{"compound": "AgHg2BSe4", "space_group": "I-4", "method": "r²SCAN", "mean atomic volume [Å³/atom]": 24}
{"compound": "Ti5Ir3(103) slab", "space_group": "P4/mmm", "method": "r²SCAN", "specific surface energy [J/m²]": 2.2}
{"compound": "C49 HfGe2", "method": "r²SCAN", "elastic shear modulus [GPa]": 74, "Young's modulus of elasticity [GPa]": 185}
{"compound": "ZrCoBi", "space_group": "F-43m", "system": "(331) surface, no spin", "method": "r2SCAN+rVV10", "remark": "may be polar", "specific surface energy [J/m²]": 2.0}